## Zr4Sn2CN [Pmma, orthorhombic], neutral missing nitrogen atom, N-rich regime
DFT-r2SCAN results
formation energy: 4.40 eV

## Sr6Ge5N2 [Pmmn, orthorhombic], neutral missing nitrogen atom, N-rich regime
DFT-r2SCAN results
formation energy: 1.86 eV

## Tl2Ti2O5 [C2/m], neutral O vacancy, O-rich
DFT-HSE06 results
formation energy: 4.46 eV

## La-Pt-Al compound LaPt2Al3 [P6/mmm, hexagonal], neutral missing aluminum atom, Al-rich regime
DFT-r2SCAN results
formation energy: 2.10 eV

## Gd-Pd-Al compound GdPd2Al3 [P6/mmm, hexagonal], neutral missing aluminum atom, Al-rich regime
DFT-r2SCAN results
formation energy: 2.02 eV

## uranium hafnium zirconium carbide UHfZr2C4 [R3m, rhombohedral], neutral missing carbon atom, C-rich regime
DFT-r2SCAN results
formation energy: 1.40 eV

## titanium vanadium oxide TiVO3 [R3c, rhombohedral], neutral missing oxygen atom, O-rich regime
DFT-r2SCAN results
formation energy: 6.08 eV

## ordered Sb2Se2.25S0.75 [P-1, triclinic], neutral missing sulfur atom, S-rich regime
r²SCAN+rVV10 results
formation energy: 1.64 eV

## NdZn3As3 [Ama2], neutral Zn vacancy, Zn-rich
DFT-r2SCAN results
formation energy: 1.07 eV

## NiTa2O6 [P42/mnm], neutral Ni vacancy, Ni-rich
DFT-r2SCAN results
formation energy: 4.36 eV

## Li2GeVO5 [P4/nmm, tetragonal], neutral missing oxygen atom, O-rich regime
r²SCAN+U results
formation energy: 4.29 eV

## Ba2GeSe4 [P21/m], neutral Se vacancy, Se-rich
r²SCAN+rVV10 results
formation energy: 1.73 eV

## scheelite-type YVO4 [I41/a], neutral Y vacancy, Y-rich
DFT-r2SCAN results
formation energy: 15.05 eV

## zinc-blende CdTe [F-43m], neutral Cd vacancy, Cd-rich
r²SCAN+rVV10 results
formation energy: 2.77 eV

## Sc-Ru-Ga compound ScRuGa3 [Pm-3m, cubic], neutral missing gallium atom, Ga-rich regime
DFT-r2SCAN results
formation energy: 1.53 eV

## MgAl2GeN4 [I-42m, tetragonal], neutral missing nitrogen atom, N-rich regime
DFT-r2SCAN results
formation energy: 4.83 eV

## Cd2Si2As3P [C2, monoclinic], neutral missing cadmium atom, Cd-rich regime
r²SCAN+rVV10 results
formation energy: 2.42 eV

## B2 MnNi [Pm-3m, cubic], neutral missing manganese atom, Mn-rich regime
DFT-r2SCAN results
formation energy: 2.07 eV

## AgCuHgSnTe4 [I-4, tetragonal], neutral missing tellurium atom, Te-rich regime
r²SCAN+rVV10 results
formation energy: 1.55 eV

## copper tin phosphide Cu4SnP10 [R3m, rhombohedral], neutral missing copper atom, Cu-rich regime
DFT-r2SCAN results
formation energy: 1.46 eV

## Cs2SiS3 [C2/m, monoclinic], neutral missing silicon atom, Si-rich regime
r²SCAN+rVV10 results
formation energy: 3.72 eV

## strontium nickel phosphide SrNiP [P-6m2, hexagonal], neutral missing nickel atom, Ni-rich regime
DFT-r2SCAN results
formation energy: 0.71 eV

## Ca-Pd-Ga compound Ca2Pd2Ga [Fdd2, orthorhombic], neutral missing calcium atom, Ca-rich regime
DFT-r2SCAN results
formation energy: 2.46 eV

## InGeSe [R-3m, rhombohedral], neutral missing selenium atom, Se-rich regime
r²SCAN+rVV10 results
formation energy: 2.62 eV

## SrIr2O6 [P-31m], neutral O vacancy, O-rich
DFT-r2SCAN results
formation energy: 2.95 eV

## K2AgP [Cmcm], neutral Ag vacancy, Ag-rich
DFT-r2SCAN results
formation energy: 1.58 eV

## Sc-Rh-Tl compound ScRh2Tl [Fm-3m, cubic], neutral missing rhodium atom, Rh-rich regime
DFT-r2SCAN results
formation energy: 1.06 eV

## Ba-Pt-Zn compound Ba3PtZn2 [Pnma, orthorhombic], neutral missing platinum atom, Pt-rich regime
DFT-r2SCAN results
formation energy: 1.98 eV

## Pb5ZrTi4O15 [Cmm2], neutral Pb vacancy, Pb-rich
DFT-r2SCAN results
formation energy: 4.06 eV

## calcium palladium germanide Ca2Pd4Ge3 [Cmcm, orthorhombic], neutral missing calcium atom, Ca-rich regime
DFT-r2SCAN results
formation energy: 3.01 eV

## Ba-Pd-Ga compound BaPd6Ga4 [P-6m2, hexagonal], neutral missing gallium atom, Ga-rich regime
DFT-r2SCAN results
formation energy: 1.41 eV

## BaAg2Mn(AsO4)2 [P-3], neutral O vacancy, O-rich
r²SCAN+rVV10 results
formation energy: 2.31 eV